crystal; case; functional; remark; core-level Cl 2p3/2 binding energy (from the vacuum level of the adsorbate-free surface, calibrated to one measured line) [eV]
fluorinated monoclinic HfO2(001), with 7.6 bridging F per nm²; Cl atom (bonded to Hf of the surface) of reacted HCl (split into Cl (on Hf) and H (on O)), coverage 0.95 per nm²; HSE06 ΔSCF on r²SCAN+rVV10 geometries; "its lab check passed, but had no case like this; one of several forms of this termination; the surface is metastable, as it has a lower form; other products may be lower"; 203.70